Simulation summary

Q: What does r2SCAN give for Ta_{Zr}–N_{O} in baddeleyite (ZrO2) (energetically preferred configuration in each charge state) (remark: its two charges lie on unlike sites or axes; one charge would lose its carrier to a band; not checked against measurements)?
A: The (0/−) defect level above the top of the valence band is 4.19 eV, the pressure coefficient of ε(0/-1) − EV is 21 meV/GPa and the d(EC − ET)/dp, 0/-1 level is -20 meV/GPa.

Q: What does DD-PBE0 on r2SCAN geometries give for an extra molybdenum atom in amorphous SiOₓ where x = 1.75 (mean of per-cell minimum-energy sites) (remark: not checked against measurements; the glass is a bond-switching model)?
A: The (3+/2+) defect level above the top of the valence band is 0.29 eV, the (2+/+) defect level above the top of the valence band is 2.62 eV and the (+/0) defect level above the top of the valence band is 4.17 eV.

Task: estimate the r2SCAN result for W_{Hf} in polar orthorhombic HfO2 in Pca2_1 (overall spin moment 2 μB when the defect charge is -2, 1 μB when it is -3) (remark: one charge is never the lowest (negative U); this method missed its lab check).
Answer: (2−/3−) defect level above the top of the valence band 4.26 eV and (2−/3−) defect level below the bottom of the conduction band 0.68 eV

Q: What does r2SCAN give for v_{Hf} in ZrHfO4 in Pc (total magnetic moment 0 μB for q = -2 and 1 μB for q = -3, metastable configuration at q = -3) (remark: one charge is never the lowest (negative U); this method missed its lab check)?
A: The (2−/3−) defect level above the top of the valence band is 1.20 eV and the (2−/3−) defect level below the bottom of the conduction band is 3.27 eV.

Q: What does r2SCAN give for H_{i}–Ag_{Si} in diamond cubic Si in Fd-3m (energetically preferred configuration in each charge state) (remark: the spin is unsure)?
A: The (0/−) defect level above the top of the valence band is 0.56 eV, the pressure coefficient of ε(0/-1) − EV is -31 meV/GPa and the d(EC − ET)/dp, 0/-1 level is 13 meV/GPa.

Q: What does HSE06 give for N_{i}–P_{Si} in 4H-SiC (energetically preferred configuration in each charge state) (remark: its two charges lie on unlike sites or axes; not checked against measurements)?
A: The (+/0) defect level above the top of the valence band is 1.46 eV, the pressure coefficient of ε(+1/0) − EV is -4 meV/GPa and the d(EC − ET)/dp, +1/0 level is 6 meV/GPa.

Task: estimate the HSE06 on r2SCAN geometries result for an additional cobalt atom in the amorphous ZrSiO4 matrix (mean of per-cell minimum-energy sites) (remark: not checked against measurements; a learned potential made the glass).
Answer: (3+/2+) defect level above the top of the valence band 0.78 eV and (2+/+) defect level above the top of the valence band 3.82 eV